Calculated properties

Formula & Space group & Case & Functional & Remark & Result \\
\hline
AuCuGa2O4 & P-6m2 & (11-20) surface, 6.0 Å film & HISS+SOC & - & CBM depth below vacuum 3.4 eV \\
Ga4P3Sb & I-42m & neutral Sb vacancy, 32-atom cell & MS0 & doubtful & total spin magnetic moment of the cell 0.926 μB \\
HfPd2Te6 & P-3m1 & substitutional Sn impurity at the Pd site (Sn_Pd), sublattice concentration 1/8 & rVV10 & - & substitutional energy 0.5 eV \\
BiInMn2O6 & R3 & substitutional Fe impurity at the Mn site (Fe_Mn) (site 1 of 2), sublattice concentration 1/8 & GGA-PBEsol & doubtful: the moment doesn't fit the electron count, so bands are partly filled on this k-mesh & total spin magnetic moment of the cell 31.14 μB; max. atomic spin moment m_s 3.504 μB \\